Calculated properties

formula  space group  method  average Bader charge of Ba [e]  average Bader charge of Sr [e]  average Bader charge of Cu [e]  average Bader charge of Ge [e]  average Bader charge of Si [e]
CuSrBaGe2Si  #69  r²SCAN  1.22  1.40  -0.40  -0.82  -0.58